{"compound": "Ti2ZrMoSe8", "space_group": "C2/m, #12", "method": "rVV10", "heat of formation [eV/atom]": -0.93}
{"compound": "Nb2MoWSe8", "space_group": "Pmm2", "method": "BEEF-vdW", "heat of formation [eV/atom]": -0.68}
{"compound": "VInO3", "space_group": "R3c", "method": "AM05", "remark": "doubtful: it includes the strain energy of another functional's geometry", "heat of formation [eV/atom]": -1.86}
{"compound": "Ba2Au6ZnGa", "space_group": "R-3m, #166", "method": "DFT (r2SCAN)", "heat of formation [eV/atom]": -0.57}
{"compound": "Ba2WO3F4", "space_group": "Cc, #9", "method": "DFT (r2SCAN)", "remark": "doubtful: it includes the strain energy of another functional's geometry", "heat of formation [eV/atom]": -3.44}
{"compound": "Ti3Nb2C2N3", "space_group": "I4/mmm, #139", "method": "hybrid DFT (HSE06)", "remark": "doubtful: it includes the strain energy of another functional's geometry", "heat of formation [eV/atom]": -1.24}
{"compound": "TaSn3TeS5Se2", "space_group": "Pm, #6", "method": "r2SCAN+rVV10", "heat of formation [eV/atom]": -0.58}
{"compound": "Ba6Zn6Ge3SnSi2", "space_group": "P-62m", "method": "PET-MAD-S 1.6 (machine-learned potential)", "heat of formation [eV/atom]": -0.58}
{"compound": "Ta3TiSi4", "space_group": "Cmc21, #36", "method": "DFT-PBEsol", "heat of formation [eV/atom]": -0.58}
{"compound": "Sn2SiN4", "space_group": "Imma, #74", "method": "hybrid DFT (HSE06)", "remark": "doubtful", "heat of formation [eV/atom]": -0.06}
{"compound": "Co5Ni4CuAg2", "space_group": "Cm, #8", "method": "DFT-PBEsol", "heat of formation [eV/atom]": 0.21}
{"compound": "InAlS2Se", "space_group": "Cmc21, #36", "method": "MACE-MPA-0+D3(BJ) (machine-learned potential)", "heat of formation [eV/atom]": -0.84}
{"compound": "ZrFePd4", "space_group": "F-43m", "method": "r2SCAN-L", "remark": "doubtful: it includes the strain energy of another functional's geometry", "heat of formation [eV/atom]": -0.17}
{"compound": "Sc3Se", "space_group": "Cmcm, #63", "method": "SevenNet-l3i5 (machine-learned potential)", "heat of formation [eV/atom]": -0.80}
{"compound": "Ga2Al3O8", "space_group": "C2/m, #12", "method": "hybrid DFT (HSE06)", "remark": "doubtful: it includes the strain energy of another functional's geometry", "heat of formation [eV/atom]": -2.41}
{"compound": "U2Ni2Sn", "space_group": "P4/mbm", "method": "DFT (r2SCAN)", "heat of formation [eV/atom]": -0.22}
{"compound": "MgPb2S3", "space_group": "P-3m1, #164", "method": "DFT-PBEsol", "heat of formation [eV/atom]": -0.82}
{"compound": "CuZrF6 (copper(II) hexafluorozirconate)", "space_group": "C2/m, #12", "method": "DFT-PBEsol", "heat of formation [eV/atom]": -2.85}
{"compound": "Ca5AuZn4", "space_group": "P4/mmm, #123", "method": "vdW-DF-C09", "heat of formation [eV/atom]": -0.32}
{"compound": "ZnGaSnSb3", "space_group": "Imm2", "method": "hybrid DFT (HSE06)", "remark": "doubtful: it includes the strain energy of another functional's geometry", "heat of formation [eV/atom]": -0.13}
{"compound": "Sr2Rh3AgSb4", "space_group": "P-4m2", "method": "mBEEF", "remark": "doubtful: it includes the strain energy of another functional's geometry", "heat of formation [eV/atom]": -0.77}
{"compound": "GaIn4AsPSb3", "space_group": "Pm", "method": "DFT (r2SCAN)", "heat of formation [eV/atom]": -0.25}
{"compound": "MgLa2Al", "space_group": "P4/mmm, #123", "method": "r2SCAN+D3(BJ)-ATM", "heat of formation [eV/atom]": -0.25}
{"compound": "HfZrMnSi2", "space_group": "C2/m", "method": "WC", "remark": "doubtful: it includes the strain energy of another functional's geometry", "heat of formation [eV/atom]": -0.82}